First-principles data

With r2SCAN meta-GGA, we obtain for KNaZn3O4 in Cm a lattice constant a of 11.80 Å, a length of lattice vector b of 3.368 Å and a lattice parameter c of 8.337 Å.
Calculations on Ge5Si3 in P-4m2 with r2SCAN meta-GGA yield a lattice constant a of 3.945 Å and a lattice parameter c of 11.15 Å.
With r2SCAN meta-GGA, we obtain for a free-standing 2D crystal of SnGeTe3 a lattice constant a of 7.183 Å and a vertical height h between the lowest and highest atoms of 3.982 Å.
Calculations on Cu substituting for Zn in ZnIn2S2Se2 in P1 (1 in 5) with r2SCAN meta-GGA yield a lattice constant a of 5.585 Å, a length of lattice vector b of 5.654 Å, a lattice parameter c of 6.913 Å, an average bond length at the dopant site (4 nearest neighbors) of 2.359 Å and a relative change in mean atomic volume of -0.513 %.